First-principles data

Calculations on Ba2Cd3Bi4 (Cmce) with r²SCAN+rVV10 yield a transport spin polarization (negative if minority spins dominate) of 0.00 %, a square root of the Fermi-surface average of v_F² of 5.38 10⁵ m/s, a minimum plasma energy ħω_p over all directions of 1.30 eV, a ρ_0λ of 39.5 10⁻¹⁶ Ω m², a resistivity–mean free path product along the most favorable axis of 19.3 10⁻¹⁶ Ω m² and a product of bulk resistivity and mean free path along the least favourable axis of 120.9 10⁻¹⁶ Ω m².

Calculations on AsSe2 (P21, No. 4) (temperature: 600, carriers: holes, doping: 19) with strained cells' stresses (r²SCAN+rVV10) yield a longitudinal elastic constant c_l (input to AMSET) of 33 GPa.